According to r²SCAN, BaMg2InSn (space group P4/nmm) has a bulk modulus B of 39 GPa.